Calculated properties

Crystal, Space group, System, Functional, Result, measured
Ba2N, R-3m, -, r²SCAN, density ρ 4.49 g/cm3; cohesive energy per atom 3.54 eV/atom; electronic density of states at the Fermi level N(EF) 0.589 per eV per atom, -
ErFe4Si2, "Pnnm, No. 58", (121) facet, r²SCAN, E_surf 2.03 J m⁻², -
MgAl2SiO6, "R-3, No. 148", -, r²SCAN, density ρ 3.88 g/cm3; cohesive energy per atom 6.13 eV/atom, -
Ba2NiAs2, P63/mmc, -, r²SCAN, magnetization M 0.26 μB/atom, -
V8GaC4, "C2/m, No. 12", (40-1) facet, r²SCAN, E_vac − EF 3.98 eV, -
Ti5Si2C3, "R-3m, No. 166", -, "PBEsol+DMFT at 600 K with a fixed double counting, paramagnetic", DMFT bandgap Eg in the PM phase 0.0 eV; mass enhancement m*/m from DFT+DMFT 1.11; γ_DMFT per f.u. 6.7 mJ/(mol K²); maximum instantaneous local moment along a single axis (DMFT) 1.56 Bohr magnetons; largest long-lived local moment of the paramagnet along a single axis from dynamical mean-field theory 0.08 Bohr magnetons, -
PtHfIrO6, "Pmn21, No. 31", -, r²SCAN, magnetization M 0.00 μB/atom, -
BaCu3NbO5, "P2221, No. 17", -, HSE, formation energy per atom -1.85 eV/atom, -
LiNi, "P-6m2, No. 187", -, r²SCAN, density ρ 4.96 g/cm3; cohesive energy per atom 3.08 eV/atom; electronic density of states at the Fermi level N(EF) 0.57 per eV per atom, -
cuprite cuprous oxide, -, -, r²SCAN, modulus of rigidity 7.6 GPa; tensile modulus 22.3 GPa, "shear modulus = 10.35 GPa (cuprite), Young's modulus = 30.12 GPa (cuprite, 293 K)"
SrGa5Sb3, "P-43m, No. 215", -, r2SCAN+rVV10, bulk modulus B0 46 GPa, -
ZrMn4Si2, P42/mnm, (310) surface, r²SCAN, E_surf 1.94 J m⁻², -
CaIn2, "Fd-3m, No. 227", -, r²SCAN, density ρ 5.58 g/cm3; signed distance to the hull of all other phases (positive above) 125 meV atom⁻¹; cohesive energy per atom 2.76 eV/atom; electronic density of states at the Fermi level N(EF) 0.41 per eV per atom, -
Ba4MgScRuMoO12, "Pmmn, No. 59", -, r2SCAN+U+rVV10, bulk modulus B0 151 GPa, -
FePdAl2, Pm-3m, -, r²SCAN, bulk modulus B0 118 GPa, -
Sr3Y2Si3, "P4/mbm, No. 127", -, r²SCAN, formation energy per atom -0.54 eV/atom, -